InGaZnO4 in a low-density amorphous state at 5.53 g/cm³, Zn atom (bonded to 4 O; 2.97 Å from the defect) at interstitial H (charge -1; as H on metal; nearest metals Zn at 1.6 Å, Ga at 2.0 Å, Zn at 3.0 Å, Zn at 3.1 Å and In at 3.2 Å) by r2SCAN meta-GGA (remark: not checked against measurements; a learned potential made the glass; usually not the lowest form at this charge; without the cell's charged background, about 0.2 eV higher per unit of positive charge; with the core hole its sign may differ) => initial-state Zn 1s binding-energy shift (relative to its element's mean in the defect-free film) -0.30 eV, initial-state Zn 1s binding-energy shift (relative to the same atom without the defect) 0.01 eV
amorphous In-Zn oxide (In:Zn = 1:3), Zn atom (bonded to 4 O; 3.62 Å from the defect) at an O vacancy holding two H (charge 0; as two H on metals; the missing O was bonded to 3 In and 1 Zn; nearest metals In at 2.1 Å, Zn at 2.1 Å, In at 2.2 Å, In at 2.6 Å and Zn at 2.9 Å) by r2SCAN meta-GGA (remark: not checked against measurements; a learned potential made the glass; with the core hole its sign may differ) => initial-state Zn 1s binding-energy shift (relative to its element's mean in the defect-free film) 0.13 eV, initial-state Zn 1s binding-energy shift (relative to the same atom without the defect) -0.08 eV